DFT results

Formula & System & Functional & Remark & Thermodynamic threshold energy at 0 K [eV] \\
\hline
the gas-phase ion-pair formation e⁻ + 2-C4F8 → CF3CFCCF3⁺ (rearranged) + F⁻ + e⁻ & parent molecule: (E)-octafluoro-2-butene & PBE0-D3(BJ)//ωB97X-D3(BJ) & not checked against measurements & 9.83 \\
ZrCl3(AsH3)⁺ formation from gas-phase ZrCl4(AsH3) (e⁻ + ZrCl4(AsH3) → ZrCl3(AsH3)⁺ + Cl + 2e⁻) & - & B2GP-PLYP-D3(BJ)//ωB97X-D3(BJ) & not checked against measurements & 11.17 \\
gas-phase negative ion formation via e⁻ + GaCl2I → GaCl2⁻ + I & - & B2GP-PLYP-D3(BJ)//ωB97X-D3(BJ) & not checked against measurements & -0.08 \\
electron-attachment-induced cleavage of vapor-phase MoH2F2 into neutral MoHF2 and the atomic hydrogen anion & - & ωB97M-V//ωB97X-D3(BJ) & not checked against measurements; a ground state's spin is unsure & 1.82 \\
gas-phase dissociative ionization e⁻ + BH2(OtBu) → BH2 + OtBu⁺ (rearranged) + 2 e⁻ & - & B2GP-PLYP-D3(BJ)//ωB97X-D3(BJ) & not checked against measurements & 11.81 \\
dissociative ionization of gaseous SbFBr into SbF + Br⁺ + 2 e⁻ by electron impact & - & PBE0-D3(BJ)//ωB97X-D3(BJ) & not checked against measurements & 14.60 \\
gas-phase ion-pair formation e⁻ + ZnCl(dmae) → ZnCl⁻ + dmae⁺ (rearranged) + e⁻ & dmae: 2-dimethylaminoethoxo & PBE0-D3(BJ)//ωB97X-D3(BJ) & not checked against measurements & 6.96 \\
gas-phase dissociative ionization e⁻ + SiH2(NHtBu) → SiH(NHtBu)⁺ + H + 2 e⁻ & - & ωB97M-V//ωB97X-D3(BJ) & not checked against measurements & 9.99 \\
gas-phase dissociative electron attachment e⁻ + VO(OMe)3 → VO(OMe)2⁻ + OCH3 & - & B2GP-PLYP-D3(BJ)//ωB97X-D3(BJ) & not checked against measurements & 3.25 \\
dissociative electron attachment to gas-phase BrF yielding F⁻ and Br & - & PBE0-D3(BJ)//ωB97X-D3(BJ) & not checked against measurements & -0.76 \\
electron-attachment-induced cleavage of vapor-phase MnOCl2 into neutral MnOCl and the atomic chlorine anion & - & r2SCAN-D4//ωB97X-D3(BJ) & not checked against measurements & -0.02 \\
dissociative ionization of gaseous SnCl(OH)2 into Sn(OH)2 + Cl⁺ + 2 e⁻ by electron impact & - & B2GP-PLYP-D3(BJ)//ωB97X-D3(BJ) & not checked against measurements & 14.60 \\
gas-phase dissociative electron attachment e⁻ + In(allyl)Me → InMe⁻ + allyl & - & r2SCAN-D4//ωB97X-D3(BJ) & not checked against measurements & 0.21 \\
gas-phase dissociative ionization e⁻ + GaMe2(NH3) → GaMe2 + NH3⁺ + 2 e⁻ & - & B2GP-PLYP-D3(BJ)//ωB97X-D3(BJ) & not checked against measurements & 10.60 \\
CF3⁻ + Te(CF3) fragmentation channel in DEA to gaseous Te(CF3)2 & - & ωB97M-V//ωB97X-D3(BJ) & not checked against measurements & 0.35 \\
gas-phase dissociative electron attachment e⁻ + Ru(dmbd)(CO)2 → Ru(CO)2⁻ + dmbd & dmbd: 2,3-dimethylbutadiene & B2GP-PLYP-D3(BJ)//ωB97X-D3(BJ) & not checked against measurements & 1.55 \\
the gas-phase dissociative ionization e⁻ + MeCN → CN⁺ + CH3 + 2 e⁻ & parent molecule: acetonitrile & PBE0-D3(BJ)//ωB97X-D3(BJ) & - & 19.31 \\
the gas-phase dissociative electron attachment e⁻ + CrS → Cr⁻ + S & - & CCSD(T)//ωB97X-D3(BJ) & not checked against measurements & 2.53 \\
GeH3⁻ + GeH fragmentation channel in DEA to gaseous GeH(GeH3) & - & B2GP-PLYP-D3(BJ)//ωB97X-D3(BJ) & not checked against measurements & 0.85 \\
dissociative ionization of gaseous GeHBr into GeH + Br⁺ + 2 e⁻ by electron impact & - & r2SCAN-D4//ωB97X-D3(BJ) & not checked against measurements & 15.35 \\
the gas-phase dissociative ionization e⁻ + SiF3(OiPr) → SiF2(OiPr)⁺ + F + 2 e⁻ & - & r2SCAN-D4//ωB97X-D3(BJ) & not checked against measurements & 14.53 \\
dissociative ionization of gaseous RuHCl2 into RuCl2 + H⁺ + 2 e⁻ by electron impact & - & PBE0-D3(BJ)//ωB97X-D3(BJ) & not checked against measurements & 15.88 \\
gas-phase EI fragmentation MoH2F + e⁻ → [MoH2]⁺ (rearrangement ion) + F + 2e⁻ & - & PBE0-D3(BJ)//ωB97X-D3(BJ) & not checked against measurements & 12.17 \\
the gas-phase dissociative electron attachment e⁻ + RhMeF2 → RhMeF⁻ + F & - & PBE0-D3(BJ)//ωB97X-D3(BJ) & not checked against measurements & 2.07 \\